Simulation summary

pristine TiN(100), Si2Cl6 adsorbed on a full inhibitor layer of aniline (bound by aniline → C6H6N* + ½ H2; 4.5 per nm²), surface cell area 1.78 nm², p = 10 Pa
functional: transition-state theory on rev-vdW-DF2//r2SCAN+rVV10
remark: not checked against measurements; its electronic state is in doubt; with estimated vibrations
base-10 logarithm of the equilibrium fractional coverage of the intact adsorbate at 400 °C, without reactions: -11.2

NH2/NH3-terminated AlN(0001) (75%/25% of top-layer Al sites) after N-H* + MoOF4 → N-MoOF3* + HF, reaction MoOF3* + H2 → MoHOF2* + HF, surface cell area 1.00 nm², p = 10 Pa
functional: transition-state theory on HSE06-D3(BJ)//r2SCAN+rVV10
remark: not checked against measurements; the polar slab has an unscreened field; the precursor's own reaction is doubtful; the reference surface relaxed to a lower form
log10 of the net rate per site in s⁻¹ at 150 °C, for this reaction in the absence of competing ones: -13.5
log10 of the net rate per site in s⁻¹ at 250 °C, for this reaction in the absence of competing ones: -10.5
log10 of the net rate per site in s⁻¹ at 350 °C, for this reaction in the absence of competing ones: -8.4
log10 of the net rate per site in s⁻¹ at 450 °C, for this reaction in the absence of competing ones: -6.9